First-principles data

We ran r2SCAN+rVV10 on one C atom on free-standing monolayer h-BN with a divacancy (remark: r2SCAN+rVV10 missed the one such barrier measured; the top is a crossing of two spin states, not a saddle) and found that its energy relative to an adatom on the pristine sheet (at the transition state for passing through) is -7.61 eV.